Compound; Symmetry; Case; Method; Remark; Result
Ta vacancy (V_Ta) in amorphous Ru37Ta37N26; -; site-averaged; RPBE on r2SCAN geometries; "not checked against measurements; a learned potential made the glass; only 2 sites gave a value; sites were chosen for an easy hop of the host's atom"; barrier for a neighbouring Ta atom to hop in 1.50 eV
gaseous triethoxoantimony (Sb(OEt)3); -; "O atom (bonded to C and Sb; one of 3 alike), free molecule"; r2SCAN+rVV10; -; "bond length O-C 1.43 Å; bond length O-Sb 1.94 Å"
Pt(MeCp)Me3 adsorbed on Si0.5Ge0.5(100)-(2×1), with one Cl on each dimer atom; -; coverage 0.82 per nm², intact; r2SCAN+rVV10; one random arrangement of the alloy; "deformation energy of the surface 0.00 eV; deformation energy of the adsorbate 0.01 eV; interaction energy of the deformed adsorbate and surface -0.52 eV; nonlocal dispersion term of the adsorption energy -0.39 eV"
amorphous InGaZnO4 surface at a coverage of 6.9 OH per nm²; -; "N atom (bonded to 2 H and C, and to Ga of the surface; donating an H bond to O) of intact adsorbed aniline, areal coverage of 0.86 per square nanometer"; r2SCAN+rVV10; "one small patch, and a learned potential made the glass; the surface is metastable, as it has a lower form"; "shortest bond length N-H 1.01 Å; longest bond length N-H 1.02 Å; bond length N-C 1.42 Å; bond length N-Ga (to the surface) 2.26 Å; hydrogen-bond length from H to its acceptor (donated to O) 1.98 Å; height above the adsorbate-free surface's top heavy atom -0.1 Å"
4H-SiC; P63mc; Ga on Si's site next to a vacancy of C, on the hexagonal site of Si and the quasi-cubic site of C, net spin 0 μB at charge +1 and 1 μB at charge 0; HSE; -; "transition level above valence band (+1/0) 2.09 eV; transition level below conduction band (+1/0) 1.05 eV"
Mo_i in a-SiOCN:H (11% H); -; +3 charge state, Fermi level at the middle of the gap, averaged over supercells using the most stable site in each; DD-PBE0 on r2SCAN geometries; "not checked against measurements; the glass is a bond-switching model; the glass settled further in some cells"; solution energy (against a free Mo atom) 1.83 eV
oxygen interstitial near the heterointerface of an amorphous Al2O3 film on amorphous InGaZn4O7; -; 1.4 Å into the amorphous Al2O3 from interface 2, bonded to 2 Al + 1 In at charge +1, bonded to 2 Al + 1 In at charge -2, Fermi level at the VBM of amorphous InGaZn4O7, against O2 molecules; r²SCAN; "one site in one model; the defect moves or rebonds away from this site; its depth differs with its charge; not checked against measurements"; "formation energy (charge -1) 1.79 eV; formation energy (charge -2) 2.15 eV"
HfSiO4; I41/amd; vacancy of Si, charge +1, spin 3/2, about Cs symmetry, nucleus: Si with 5 O at 1.65 to 1.78 Å, part of the defect, 3.28 Å from the atom with the most spin; HSE; "this charge is never the stable one; a lower, rearranged state exists; the state is in doubt; the ground state is unsure; the isotropic part lacks core polarization"; "isotropic ²⁹Si hyperfine coupling a 8.79 MHz; axial ²⁹Si hyperfine coupling b (A∥ = a + 2b) -0.18 MHz"